Calculated properties

KCr2F12 (space group P-1) by r²SCAN+U+rVV10 => mean atomic volume 12.7 Å³/atom
hexagonal SrNi2In9 (space group P6/mmm) by r2SCAN => mean atomic volume 23.7 Å³/atom
hexagonal Zr3Au4Ge2 (space group P-62m) by r2SCAN => mean atomic volume 18.6 Å³/atom
tetragonal CaScMg6 (space group P4/mmm) by r2SCAN => mean atomic volume 24.9 Å³/atom